* diamond cubic silicon (Fd-3m, #227), substitutional Au next to an O interstitial, charge 0, spin 1/2, about Cs symmetry, nucleus: Si with 4 Si at 2.33 to 2.36 Å, 4.72 Å from the atom with the most spin, mean of 2 alike: r2SCAN on HSE06 geometries (remark: the isotropic part lacks core polarization) ²⁹Si a_iso -12.4 MHz, A_dip(²⁹Si) (A∥ = A_iso + 2A_dip) -2.57 MHz
* beta-silicon nitride, Ta interstitial, charge +3, spin 1, about S6 symmetry, nucleus: Si with 4 N at 1.71 to 1.80 Å, 3.48 Å from the atom with the most spin, mean of 6 alike: HSE06 hybrid DFT (remark: the isotropic part lacks core polarization) ²⁹Si a_iso -7.93 MHz, A_dip(²⁹Si) (A∥ = A_iso + 2A_dip) -0.62 MHz
* 4H-silicon carbide, B incorporated on the Si sublattice next to an O interstitial, 4H polytype, charge 0, spin 1/2, on the hexagonal site of Si, about C1 symmetry, nucleus: Si with 4 C at 1.82 to 1.89 Å, 1.82 Å from the atom with the most spin, mean of 2 alike: r2SCAN on HSE06 geometries (remark: the isotropic part lacks core polarization) ²⁹Si a_iso 33.3 MHz, A_dip(²⁹Si) (A∥ = A_iso + 2A_dip) 0.81 MHz
* alpha-quartz silica (P3221, #154), Al incorporated on the Si sublattice next to a H interstitial, charge +1, spin 1/2, about C1 symmetry, nucleus: Si with 4 O at 1.60 to 1.61 Å, 3.66 Å from the atom with the most spin: DD-PBE0 on HSE06 geometries (remark: HSE06, which gave the structure, may spread the hole too far; the isotropic part lacks core polarization) ²⁹Si a_iso 6.90 MHz, A_dip(²⁹Si) (A∥ = A_iso + 2A_dip) -0.33 MHz